{"formula": "Al7BN8", "sg": "Cm", "case": "P on N's site, an ordered alloy, on the 2a site with 1 B + 3 Al neighbours at a mean 1.83 Å", "xc": "DFT (r2SCAN)", "remark": "may be far off, from a poor partition", "Bader charge of the P atom (defect charge +6) [e]": 2.03, "Bader charge of the P atom (defect charge +4) [e]": 0.48, "Bader charge of the P atom (defect charge +2) [e]": -1.02, "Bader charge of the P atom (defect charge 0) [e]": -2.08}